| crystal | space group | system | functional | magnetization M [Bohr magnetons per atom] |
|---|---|---|---|---|
| tetragonal Sr2ZrRuO6 | I4/m, no. 87 | - | DFT-LDA | 0.2 |
| triclinic copper(II) metavanadate (CuV2O6) | P-1, no. 2 | (100) face, d_slab = 6.9 Å | GGA-PBEsol | 0.1 |
| hcp cobalt metal(0001) surface | - | d_slab = 4.0 Å | DFT-LDA | 1.7 |
| rhombohedral TiGaO3 | R3c, no. 161 | - | SCAN | 0.2 |
| rhombohedral GeCrTe3 | R-3, no. 148 | freestanding sheet, 2-layer | r²SCAN+D3(BJ) | 0.6 |
| MnZnS2 | - | (110) film, about 7 Å thick ({100} on the underlying cubic axes), with Mg for the outermost Mn | GGA-PBE | 0.4 |
| triiron carbide (Fe3C) | - | thin film exposing the (100) face, thickness ~8 Å, Ru replacing the outermost Fe atoms | GGA-PBE | 1.3 |
| D019 Fe3Ge(0001) surface | - | d_slab = 4.2 Å | GGA-PBE | 1.7 |
| tetragonal FeRu3Zn2Ge2 | I4mm, no. 107 | - | GGA-PBE | 0.3 |
| orthorhombic CrNbSe4 | Pmn21, no. 31 | - | GGA-PBE | 0.4 |
| tetragonal ferrous telluride | P4/nmm, no. 129 | - | r²SCAN | 1.2 |
| Fe3Co | - | thin film exposing the (010) face, thickness ≈ 8 Å, indexed as {110} in the underlying cubic cell, Cu substituted for the outermost Co | DFT-LDA | 2.1 |